## WPtAg (space group P2/m)
r²SCAN results
calculated band gap: 0.00 eV

## nickel iron oxide (Ni13Fe2O16) (space group C2/m)
HSE results
calculated band gap: 2.61 eV

## WSi2P4 (space group R3m), (0001) surface
r²SCAN results
surface energy: 0.03 J m⁻²

## strontium titanium vanadium oxide (Sr2TiVO6) (space group I4/mmm)
HSE results
calculated band gap: 1.89 eV

## hafnium nitride (Hf5N6) (space group C2/m)
r²SCAN results
magnetic moment: 0.00 μ_B/atom

## Ba3Bi2Al2O3 (space group R32)
r²SCAN results
ΔHf: -2.19 eV per atom

## barium titanium iridium oxide (Ba3TiIr2O9) (space group P6_3/mmc)
r²SCAN results
shear modulus μ: 66 GPa
elastic modulus: 173 GPa

## GeSi3 (space group P-3m1)
r2SCAN+rVV10 results
magnetic moment: 0.00 μ_B/atom